Simulation summary

r2SCAN+rVV10 run on a 4-layer stack of GaS in AbbA CaaC BccB CbbC stacking, sites lettered from the bottom, anions in capitals finished: lattice constant (fixed at the lone layer's) = 3.576 Å